DFT results

## a free-standing (001) film of 6 cation layers cut from polar orthorhombic (Pca21) HfO2, polar axis c, with 4 H2O taken up on each face per 26 Å² cell, faces named by its polarization as cut
LDA on r2SCAN+rVV10 geometries results
remark: not checked against measurements; the film left that phase as it relaxed, and what it became depends on the search; some molecules are loosely bound and turn easily; sensitive to the arrangement of H
vacuum level on the side the polarization points toward minus that on the opposite side: -1.58 eV

## H-covered AlN(0001) surface, neutral B atom on Al's site, H on three top atoms in four, 1.00 nm² cell
rev-vdW-DF2//r2SCAN+rVV10 results
remark: r2SCAN+rVV10 missed its lab check
segregation energy from the fifth atomic layer to a covered top-layer site (negative if favourable): -0.93 eV
segregation energy from the fifth atomic layer to a threefold top-layer site (negative if favourable): -1.22 eV
segregation energy, E(atomic layer 3) − E(atomic layer 5): -0.19 eV

## bixbyite In2O3 (space group Ia-3), Ag dopant on an In site (AgIn), charge -1, spin 1/2, on the In site with 6 O at a mean 2.19 Å, about C2 symmetry, nucleus: In with 6 O at 2.14 to 2.24 Å, 3.77 Å from the atom with the most spin, mean of 2 alike
HSE06 results
remark: the sign means little, as η is near 1
quadrupolar coupling constant CQ of ¹¹⁵In: 84.5 MHz
EFG asymmetry (Vxx − Vyy)/Vzz: 0.94

## EtOH adsorbed on α-cristobalite SiO2(101) with 4.9 NH2 per nm², coverage 0.61 per nm², intact
r2SCAN+rVV10 results
remark: not checked against measurements; the surface is metastable, as it has a lower form
ΔE_ads (negative means binding): -0.67 eV

## β-Ga2O3 (space group C2/m), Zr-H pair (Zr_Ga–H_i), charge 0, on the Ga site with 6 O at 1.94 to 2.07 Å, atom: O with 2 Ga at 1.86 Å and 1 Zr at 2.07 Å, 2.1 Å from the defect
r2SCAN results
ground-state Bader charge of O: -1.31 e
change in O Bader charge relative to the perfect crystal: -0.01 e

## amorphous 1:2:1 indium-gallium-zinc oxide, H atom (neighbours Ga at 1.60 Å (which has 3 O), Zn at 1.66 Å (3 O); nearest O at 2.47 and 2.75 Å; H at 2.23 Å) at an O vacancy holding two H (charge 0; as two H on metals; the missing O was bonded to 2 Ga and 1 Zn; nearest metals Zn at 1.7 Å, Ga at 1.9 Å, Ga at 2.1 Å, Ga at 3.1 Å and Zn at 3.3 Å)
r2SCAN results
remark: such values missed their lab check, which had only other elements; a learned potential made the glass
C_Q (e²qQ/h) of ²H: 0.100 MHz
electric-field-gradient (EFG) asymmetry η: 0.17

## amorphous InGaZnO4 with 6.9 OH per nm², band of the Zn-C stretch of CH2 bonded to C and Zn (mixed with the Ga-O stretch of O bonded to Ga, In and Zn; one mode per cell) at the reacting site after the step O-H* + ZnEt2 → O-ZnEt* + C2H6, 1.2 nm² cell
PBEsol results
remark: not checked against measurements; one small patch, and a learned potential made the glass; the product may have lower forms; rough, from few k-points
IR intensity per cell summed over both in-plane directions: 50 km/mol

## orthorhombic Hf0.5Zr0.5O2 (Pbcn, nonpolar) doped with 3.12 cation% Sc and 1.56 anion% F, stress-free, one quasi-random Zr16Hf15ScO63F cell
r2SCAN results
remark: not checked against measurements
smallest pseudocubic lattice constant: 4.946 Å
intermediate axis length of the pseudocubic unit cell: 5.230 Å
longest cell edge in the pseudocubic setting: 5.732 Å

## outward diffusion of carbon at the Si/Ti-terminated C54-TiSi2(131) surface, axes a < b < c, 1.4 C atoms/nm², from its most stable site up to 2.15 Å deep to that on the surface
RPBE on rescaled rev-vdW-DF2 geometries results
remark: not checked against measurements; a host atom moved far off its site; a lower minimum on the inner side makes the barrier from there higher; the highest saddle may be that of a move along the surface; the saddle leads to a state with a displaced host atom
effective barrier for the overall process, ZPE not included: 0.26 eV

## Si(100)-(2×1) with Cl-saturated dimers (1 Cl on each dimer Si), one impact of a neutral 50 eV Xe atom, incident along the normal, aimed at a point 0.1 Å from the highest Si atom, on a line that passes 0.75 Å from Cl 1.9 Å above the top and 0.10 Å from Si at the top, slab at 0 K
r2SCAN molecular dynamics results
remark: one trajectory, not a mean
largest depth attained by Xe along the inward normal from the uppermost host atom (negative above it): 1.76 Å
smallest projectile–Cl internuclear distance during the collision: 1.90 Å
smallest projectile–Si internuclear distance during the collision: 2.40 Å
highest recoil energy among the slab's silicon atoms: 8.95 eV
highest recoil energy among the slab's chlorine atoms: 23.48 eV

## Zn4SeS3 (space group P-43m), Cl on Se's site, an ordered alloy
DD-RSH-CAM results
remark: a charge may not be stable; this method missed its lab check
(0/-) level relative to the valence band maximum: 3.70 eV
(0/-) level's depth below the conduction band minimum: 0.00 eV

## amorphous In-Ga-Zn oxide (In:Ga:Zn = 1:3:6), O atom (neighbours Ga at 1.82 Å (which has 4 O), Ga at 1.83 Å (3 O), Zn at 2.08 Å (4 O); 2.69 Å from the defect) at an O vacancy holding one H (charge +1; as H on metal; the missing O was bonded to 2 Ga and 1 Zn; nearest metals Ga at 1.8 Å, Ga at 1.8 Å, Zn at 2.6 Å, Zn at 3.2 Å and Ga at 3.4 Å)
HSE06 ΔSCF on r2SCAN geometries results
remark: not checked against measurements; a learned potential made the glass; without the cell's charged background, about 0.2 eV higher per unit of positive charge
XPS chemical shift ΔEb of the O 1s level relative to its mean in the defect-free film: 0.99 eV